Computed values

r2SCAN with semicore states predicts that an O atom (bonded to 2 In and 1 Zn at 1.88 to 2.10 Å) in amorphous InGaZnO4 with a low mass density of 4.75 g cm⁻³ (quenched, defect-free, sample ID 4) (remark: such values missed their lab check; a learned potential made the glass) has a NQCC C_Q for ¹⁷O of 5.37 MHz. transition-state theory on optB88-vdW//r2SCAN+rVV10 gives H2 adsorbed on a full inhibitor layer of butylphosphonic acid (bound by BuPO3H2 + OH* → PC4H10O3* + H2O; 3.4 per nm²) on amorphous TiO2 with 4.1 OH per nm² (1.46 nm² cell) (remark: r2SCAN+rVV10 missed its lab check on layers' densities and losses; one patch of a glass that a learned potential made) an Arrhenius E_des for intact molecular desorption at 250 °C of 0.04 eV, a log10 of the molecular desorption rate constant in s⁻¹ at 150 °C of 11.6, a log10 of the molecular desorption rate constant in s⁻¹ at 250 °C of 11.7, a log10 of the molecular desorption rate constant in s⁻¹ at 350 °C of 11.8 and a log10 of the molecular desorption rate constant in s⁻¹ at 450 °C of 11.8. RPBE//rev-vdW-DF2 gives Mo((CH3)3CN)2(N(CH3)2) adsorbed on Mo(111) (remark: the same calculation in rev-vdW-DF2 missed its lab check) a formation energy w.r.t. Mo(s) + CH4(g) + NH3(g) + H2(g) of 8.29 eV. transition-state theory on optB88-vdW//r2SCAN+rVV10 gives the reaction O-H* + HfCp2Me2 → O-Hf(C5H5)2Me* + CH4 (HfCp2Me2 = bis(cyclopentadienyl)dimethylhafnium) at a full inhibitor layer of bis(dimethylamino)dimethylsilane (bound by SiMe2(NMe2)2 + H* → SiC4H12N* + C2H7N; 2.1 per nm²), less one molecule per cell, on amorphous SiO2 surface bearing 4.1 OH groups per nm² (10 Pa gas pressure, 1.45 nm² cell) (remark: not checked against measurements; one patch of a glass that a learned potential made; the reference layer relaxed to a lower form; the slab has a lower form; with estimated vibrations) a common logarithm of the net per-site reaction rate in s⁻¹ at 150 °C, competition from other reactions ignored of 1.3, a common logarithm of the net per-site reaction rate in s⁻¹ at 250 °C, competition from other reactions ignored of 0.7 and a common logarithm of the net per-site reaction rate in s⁻¹ at 350 °C, competition from other reactions ignored of 0.4. PBE0-D3(BJ)//ωB97X-D3(BJ) gives the gas-phase dissociative ionization e⁻ + IrMe → Ir⁺ + CH3 + 2 e⁻ (remark: not checked against measurements; a ground state's spin is unsure) a thermochemical threshold at 0 K of 11.62 eV. r2SCAN meta-GGA gives an O atom (bonded to 1 In and 3 Zn; 3.28 Å from the defect) at an O vacancy holding two H (charge 0; as two H on metals; the missing O was bonded to 1 In and 3 Zn; nearest metals Zn at 2.1 Å, Zn at 2.1 Å, Zn at 2.3 Å, In at 2.3 Å and Zn at 3.2 Å) in a-InZnO (In:Zn = 1:3) (remark: not checked against measurements; a learned potential made the glass; with the core hole its sign may differ) an initial-state O 1s core-level shift (CLS) from the mean O binding energy in the defect-free film of 0.22 eV and a ΔEB(O 1s, initial state) with respect to the same site in the defect-free cell of 0.07 eV. r2SCAN meta-GGA predicts that HfO2:Sr (3.12 cat%) in the monoclinic P21/c phase with compensating V_O on 1.56% of sites (in-plane lattice fixed to the polar phase's (001) plane at -3% biaxial strain, most stable orientation of this phase, one Hf31SrO63 special quasirandom structure) (remark: not checked against measurements) has a shortest pseudocubic lattice parameter of 4.884 Å, a middle pseudocubic lattice parameter of 5.101 Å and a pseudocubic long-axis length of 5.417 Å. r2SCAN meta-GGA predicts that the fcc Cu(111) / 4 atomic planes of bcc Nb(110) / fcc Cu(111) junction (listed from the bottom up, matched at 14:10:14 surface cells, strained by up to 2.1%, each crystal's close-packed rows turned from the last one's by 9° then 9°, the two leads aligned) (remark: an idealized interface) has an interface distance d_int between Nb and the top Cu of 2.34 Å and a closest Nb–Cu contact distance between the Nb and the overlying Cu of 2.53 Å. RPBE//rev-vdW-DF2 predicts that the reaction C2H4* → CH2CH* + H* on N/Ti-terminated TiN(100) (remark: not checked against measurements) has an energy of reaction with all species adsorbed separately of 0.87 eV. transition-state theory on RPBE with PBEsol's prefactor gives a single Cu adatom at a close-packed step, with Mn in every second site of its edge, of Cu(100) (remark: the same calculation in r2SCAN+rVV10 missed its lab check on barriers; the added element's arrangement is assumed; the prefactor is assumed, and may be tenfold off) a step-edge exchange rate per path for adatom descent at 25 °C of 230000 s⁻¹, a step-edge exchange rate per path for adatom descent at 100 °C of 6.4e+06 s⁻¹, a step-edge exchange rate per path for adatom descent at 250 °C of 2.9e+08 s⁻¹ and a step-edge exchange rate per path for adatom descent at 400 °C of 2.4e+09 s⁻¹. PBE0-D3(BJ)//ωB97X-D3(BJ) gives the gas-phase DEA reaction SFCl + e⁻ → SCl⁻ + F (remark: not checked against measurements) a thermochemical threshold at 0 K of 1.08 eV. r2SCAN meta-GGA predicts that an O atom (bonded to 1 In, 1 Ga and 2 Zn; to 1 In, 1 Ga and 1 Zn without the defect; 2.70 Å from the defect) at an O vacancy holding two H (charge 0; as two H on metals; the missing O was bonded to 1 In, 1 Ga and 2 Zn; nearest metals Ga at 1.8 Å, Zn at 1.8 Å, Zn at 2.5 Å, In at 2.9 Å and Zn at 3.5 Å) in amorphous multicomponent oxide with In, Ga and Zn cations in a mole ratio of 1:3:6 (remark: such values missed their lab check; a learned potential made the glass; includes a lasting rearrangement of the glass) has a NQCC C_Q for ¹⁷O of 3.76 MHz and a η (EFG) of 0.37. r2SCAN on PBEsol geometries predicts that randomly located tungsten vacancy defects (V_W) in WSi2 [No. 139] (defect-to-lattice-site ratio 5.8:100, corresponding to 17% of the tungsten positions) has a N(EF) of 0.12 states/(eV atom). r2SCAN ΔSCF gives a Ti atom (bonded to 3 N at 2.06 to 2.13 Å, 1 C at 2.08 Å and 2 O at 2.14 to 2.23 Å; bonded to the added C; in the electrode's outer plane that the polarization points towards) at C on O's site (1.4 Å outside the electrode's outer plane that the polarization points towards) in a stack of orthorhombic Hf0.5Zr0.5O2 slab between the (111) surfaces of two TiN electrodes, with a further 5.6 O atoms per square nanometre (remark: atoms' shifts narrowly missed their lab check; one small model of the interface; the oxide has a head-to-head domain wall) a Ti 2p binding energy shift with respect to the same atom without the defect of -0.08 eV. LC-ωPBE-D3(BJ)/SMD//B3LYP-D4 gives the SiF3-NHSiH3 + N(CH3)4⁺/OH⁻ reaction in water (Si–N cleavage, silicon nitride cluster model) (3 additional explicit water molecules, 1 M preassociated etchant, associative pathway) (remark: this method missed its lab check; ωB97M-V's Si-N barriers are far below those from measured etch rates) a free energy of activation ΔG_act (25 °C, max. rise from reactants or any prior minimum) of 59.7 kJ mol⁻¹ and a log10 of the per-bond transition state theory rate in s⁻¹ at 25 °C with 1 M preformed etchant complex of 2.3. r2SCAN meta-GGA gives w-GaN:Y with Y at 16.7% of cation sites ((0001) epitaxial film, +3% biaxial strain, alloy modeled by one Ga40Y8N48 SQS) (remark: not checked against measurements) a vL along c at constant D of 6.94 km/s.